Cu2MgSiSe2S2 (C2) | perturbation theory (r2SCAN) | high-frequency dielectric constant ε_∞ used in the AMSET calculation: 6.6
stishovite (SiO2) | harmonic phonons in HSE06 (as a correction to r2SCAN's) | HSE06 mean phonon frequency ⟨ω⟩: 591 cm^-1 | vibrational zero-point energy (ZPE) with the HSE06 hybrid functional: 110.0 meV/atom | phonon ω_min over cell-doubling q (HSE06, < 0 if imaginary): 247 cm^-1 | HSE06 maximum phonon frequency ω_max: 1069 cm^-1 | one-dimensional root-mean-square displacement of oxygen at 0 K (HSE06): 0.0444 angstrom | average O force constant calculated with the HSE06 hybrid functional: 406 N/m
Ti5ON4 (#71) | r2SCAN+DMFT at 600 K with no U on the anions | ratio of DMFT to DFT optical spectral weight up to 0.5 eV: 87 % | DMFT luminous transmittance of a 10 nm thick film: 60.2 % | solar absorptance α_s of the smooth metallic surface (DMFT): 24 % | optical absorption coefficient α at λ = 633 nm (DMFT): 63.7 per μm | 633 nm optical reflectivity within DMFT: 79 % | paramagnetic gap from the DMFT optics calculation: 0.0 eV
MgCr2O4 (#227), temperature: 300 | Boltzmann equation in PBEsol (remark: without scattering by spins) | isotropic average of κ_ph at T = 300 K from the Peierls-Boltzmann equation at the PBEsol level: 35.10 W/(m·K) | lowest directional κ_L at 300 K from the PBEsol phonon Boltzmann transport equation: 35.10 W/(m·K) | lattice thermal conductivity anisotropy κ_max/κ_min at 300 K (PBEsol, BTE): 1.00